{"formula": "Ga2Cr7Te16", "sg": "R-3m, No. 166", "xc": "r²SCAN+D4", "bulk modulus [GPa]": 39}
{"formula": "Y2O2(CO3)", "sg": "Cmcm, No. 63", "xc": "HSE06", "calculated least direct gap [eV]": 6.03}
{"formula": "TiCoGa5", "sg": "I4/mmm", "case": "interstitial H", "xc": "r2SCAN", "binding energy of one added H atom [eV]": -0.36, "volume that one added H atom takes up [Å³]": 2.5, "change of the cell's net moment with one H atom added [μB]": 0.00}
{"formula": "Ba2SnB6O6S6", "sg": "R-3", "xc": "r2SCAN", "bulk modulus [GPa]": 30}
{"formula": "CoCu2In3", "sg": "Cmmm, No. 65", "xc": "r2SCAN", "shear modulus [GPa]": 47, "Young's modulus [GPa]": 121}
{"formula": "ZrVZn4", "sg": "F-43m, No. 216", "xc": "r2SCAN", "energy of formation [eV/atom]": -0.26}
{"formula": "perovskite YGaO3", "sg": "Pnma", "case": "(112) surface", "xc": "r2SCAN", "surface energy [J/m2]": 1.44}
{"formula": "Pd5Au4Sn", "sg": "Cmmm, No. 65", "xc": "r2SCAN", "calculated band gap [eV]": 0.00}
{"formula": "Nb2Cr3Si", "sg": "P6_3/mmc, No. 194", "xc": "r2SCAN", "shear modulus [GPa]": 128, "Young's modulus [GPa]": 325}
{"formula": "DyTiFe11", "sg": "Imm2, No. 44", "xc": "r2SCAN", "shear modulus [GPa]": 71, "Young's modulus [GPa]": 181}
{"formula": "TiGe2O4", "sg": "P4_2/mbc, No. 135", "xc": "r2SCAN", "density [g/cm³]": 4.42, "energy above competing phases [meV/atom]": 89, "cohesive energy [eV/atom]": 5.52}
{"formula": "HgPdO2", "sg": "P2_1/c, No. 14", "xc": "r²SCAN+rVV10", "net moment [μB/atom]": 0.00}
{"formula": "Mg3Co2(110) surface", "sg": "P4_132, No. 213", "xc": "r2SCAN", "surface energy [J/m2]": 1.14}
{"formula": "ErMo15C8", "sg": "Cm, No. 8", "xc": "r2SCAN", "shear modulus [GPa]": 141, "Young's modulus [GPa]": 360}
{"formula": "ordered Ga0.875Al0.125Sb", "sg": "F-43m, No. 216", "xc": "HSE06", "calculated band gap with spin-orbit coupling [eV]": 0.69}
{"formula": "AlTi6O3(0001) surface", "sg": "P6_3/mmc, No. 194", "xc": "PBEsol", "surface energy [J/m2]": 1.89}
{"formula": "Ba4Cu3Si5", "sg": "R3", "xc": "vdW-DF-cx", "density [g/cm³]": 5.11, "states at Fermi level [per eV per atom]": 0.63}
{"formula": "Hf3ZnC2", "sg": "P6_3/mmc, No. 194", "case": "He interstitial defect", "xc": "r2SCAN", "binding energy of one added He atom [eV]": -1.08, "volume that one added He atom takes up [Å³]": 3.6, "change of the cell's net moment with one He atom added [μB]": 0.00}
{"formula": "SrY2Zr6N9", "sg": "C2/m, No. 12", "xc": "r2SCAN", "net moment [μB/atom]": 0.00}
{"formula": "Y7H2O7F5", "sg": "P-1, No. 2", "xc": "r²SCAN+U ΔSCF, scaled to measurement", "estimated energy of Ce³⁺'s lowest 4f-5d absorption [eV]": 2.74}
{"formula": "MnFeSnSb2(PO4)6", "sg": "R3, No. 146", "case": "carriers: electrons", "xc": "HSE06", "remark": "without spin-orbit coupling", "electron mass in HSE06, in the lightest direction [mₑ]": 0.59, "electron mass in HSE06, in the heaviest direction [mₑ]": 0.66, "assured density-of-states mass of the electrons in HSE06 [mₑ]": 0.45, "complexity factor of the electrons in HSE06": 0.6, "assured complexity factor of the electrons in HSE06": 0.6, "least vertical distance from the electrons' band to the next, near its edge, in HSE06 [eV]": 0.87}
{"formula": "SiC", "sg": "Pnma, No. 62", "lab value": "SiC (4H, P63mc): hole mass 1 m_e (300 K)", "xc": "r²SCAN, averaged at 300 K, over all directions", "mean hole mass [mₑ]": 1.22}
{"formula": "RuSiTe", "sg": "P21/c", "xc": "r²SCAN+rVV10", "density [g/cm³]": 7.49, "energy above competing phases [meV/atom]": 271, "cohesive energy [eV/atom]": 4.89, "states at Fermi level [per eV per atom]": 0.57}
{"formula": "Ca2TaO4(001) surface", "sg": "Pbca, No. 61", "xc": "r2SCAN", "work function [eV]": 2.91}